Q: What does DFT-PBEsol give for Y at the Σ5 (210)[001] symmetric tilt grain boundary in bcc Mo (one solute atom per 0.89 nm²) (remark: only its sign in r2SCAN was checked against measurements)?
A: The Rice-Wang change in work of separation per solute atom, solute at its most stable site on either fracture surface (negative if embrittling) is -2.10 eV.

Task: estimate the binary-encounter-Bethe (BEB) theory on G0W0 levels//ωB97X-D3(BJ) result for gaseous Cu(acac)(PH3) (name: (acetylacetonato)(phosphine)copper) (remark: not checked against measurements).
Answer: Maxwell-averaged electron ionisation rate coefficient ⟨σv⟩ at T_e = 2 eV 9.1e-16 m³/s, Maxwell-averaged electron ionisation rate coefficient ⟨σv⟩ at T_e = 3 eV 5.9e-15 m³/s, Maxwell-averaged electron ionisation rate coefficient ⟨σv⟩ at T_e = 5 eV 3.4e-14 m³/s and Maxwell-averaged electron ionisation rate coefficient ⟨σv⟩ at T_e = 10 eV 1.7e-13 m³/s

Q: What does RPBE//rev-vdW-DF2 give for the reaction Ir(CH2CHCHCH2)(Cp)* → Ir(CH2CHCHCH2)* + (Cp)* on Ir(211) precovered with 7.7 NH per nm² (1.82 nm² cell) (remark: the reactant is unbound in this method, so this means little)?
A: The barrier height from the adsorbed reactant to the transition state is 2.08 eV.

Q: What does RPBE//rev-vdW-DF2 give for the reaction SiCl4* → SiCl3* + Cl* on Si-terminated IrSi(011) (axes b < a < c) precovered with 3.8 PF3 per nm² (surface cell area 1.57 nm²) (remark: the reactant is unbound in this method, so this means little)?
A: The barrier height from the adsorbed reactant to the transition state is 2.39 eV.

Task: estimate the optB88-vdW//rev-vdW-DF2 result for CH3CH2O adsorbed on the Ru(0001) surface with 2.5 preadsorbed acetylacetonate ligands per nm² (1.59 nm² cell, acac: acetylacetonate) (remark: the same calculation in rev-vdW-DF2 missed its lab check on clean surfaces; an adsorbed state may be short-lived).
Answer: formation energy taking CH4(g), H2O(g) and H2(g) as reference states 0.81 eV

Q: What does HSE06 ΔSCF on r2SCAN geometries give for a Zn atom (with a share of the trapped electrons; neighbours O at 1.94 and 2.19 Å; nearest metal Zn at 2.51 Å; 3.98 Å from the defect) at interstitial H (charge -1; as a hydroxyl; nearest metals Zn at 2.3 Å, Zn at 2.5 Å, Zn at 2.8 Å, Zn at 3.0 Å and Zn at 3.4 Å) in amorphous Ga-Zn oxide (Ga:Zn = 1:5) (remark: not checked against measurements; a learned potential made the glass; metals trap two of the electrons, and in HSE06 such forms are almost never as stable as charge +1; includes a lasting rearrangement of the glass; without the cell's charged background, about 0.2 eV higher per unit of positive charge)?
A: The core-electron binding energy shift ΔCEBE of Zn 2p from the Zn mean in the defect-free film is 0.20 eV.

Task: estimate the rev-vdW-DF2 result for 5-atom Bi cluster on CH3-covered Si(111) with full coverage of one CH3 on each top-layer Si atom (without surface reaction) (remark: the same calculation in r2SCAN+rVV10 missed its lab check).
Answer: heaped or upright minus flat-lying energy difference -0.83 eV

Task: estimate the binary-encounter-Bethe (BEB) theory on Hartree-Fock orbitals with an ωB97M-V threshold result for gaseous Sn(NMe2)3 (name: tris(dimethylamido)tin) (remark: this method missed its lab check).
Answer: total electron ionization (EI) cross-section maximum 27.1 Å²

Q: What does CCSD(T)//ωB97X-D3(BJ) give for the vapor-phase conversion of RhH(CO)3 into RhH2(GeH3)(CO)3 via GeH4 oxidative addition (remark: the same calculation in ωB97M-V missed its lab check on transition metals' reaction enthalpies)?
A: The reaction enthalpy ΔH_r (298 K) is -68.2 kJ/mol.

Task: estimate the HSE06 ΔSCF on r2SCAN+rVV10 geometries result for an O atom (bonded to C, and to Hf of the surface; accepting an H bond from O) of intact adsorbed 2,2,6,6-tetramethyl-3,5-heptanedione (enol) on hydroxylated m-HfO2(-111) with terminal and bridging OH coverages of 2.3 and 2.3 nm⁻² (0.57 nm⁻² coverage) (remark: not checked against measurements; at best metastable, as a reacted form is lower).
Answer: core-level O 1s binding-energy shift (relative to O bonded to C in gaseous Hthd) 0.39 eV

Q: What does DFT-r2SCAN give for V_Ga at the Ga core of the 30° Shockley partial dislocation in cubic gallium phosphide GaP (#216) (Burgers vector 1/6⟨112⟩, line along ⟨110⟩, glide plane (111), core structure: glide set, with its core atoms paired along the line, one defect per 15.4 Å of line)?
A: The distance from the dislocation core center to the most stable site, q = -1 is 0.8 Å and the percentage excess in Voronoi volume, in the pristine core, at its preferred site in charge state -1 is 1.2 %.

Q: What does HSE06 on r2SCAN geometries give for an O atom (bonded to 1 In, 1 Ga and 2 Zn; 2.89 Å from the defect) at interstitial H (charge -1; as a hydroxyl; nearest metals Zn at 2.3 Å, Zn at 2.3 Å, Zn at 2.6 Å, Zn at 2.7 Å and In at 2.8 Å) in amorphous In-Ga-Zn-O (In:Ga:Zn = 1:3:6) (remark: such values missed their lab check; a learned potential made the glass; metals trap two of the electrons, and in HSE06 such forms are almost never as stable as charge +1)?
A: The ¹⁷O quadrupolar coupling constant C_Q is 4.15 MHz.